Simulation summary

Compound, System, Functional, Remark, Result
formation of CH4 and Si(OH)3(CH3) from Si(OH)2(CH3)2 and H2O in aqueous solution, "undissociated molecules at 1 mol/L in pure water, no explicit solvent", ωB97M-V/C-PCM//B3LYP-D4, checked against only a few measurements, ΔG_rxn at 25 °C -113.1 kJ mol⁻¹
otherwise Cl-passivated Ge(001)-2×1 surface, "reaction SbH3(g) → SbH2* + H* (dissociative adsorption) at the two atoms of one dimer (bare Ge and bare Ge), 2.56 nm² cell", r2SCAN+rVV10, -, "zero-point vibrational contribution to the activation energy out of the adsorbed precursor state -0.08 eV; ΔZPE of the transition state relative to the separated reactants -0.01 eV; zero-point energy correction to the adsorption energy before reaction 0.08 eV; ZPE correction to the reaction energy, separated reactants → product 0.08 eV"
monoclinic gallium(III) oxide, "C–Li defect pair (C_O–Li_i), charge 0, spin 1/2, on the O site with 4 Ga at a mean 2.01 Å, about C1 symmetry, nucleus: Ga with 5 O at 1.92 to 2.12 Å and 1 C at 2.23 Å, 2.23 Å from the atom with the most spin", PBEsol on HSE06 geometries, this charge is never the stable one, ⁶⁹Ga quadrupolar coupling constant C_Q -10.5 MHz; local spin population from Voronoi analysis 0.070 electrons
Ga-Zn-O in the amorphous phase (Ga:Zn at. ratio 1:1), "O atom (bonded to 3 Ga at 1.88 to 1.97 Å), defect-free, quenched sample 5", LAK on r2SCAN geometries, such values missed their lab check; a learned potential made the glass, ¹⁷O quadrupole coupling C_Q (eQV_zz/h) 5.58 MHz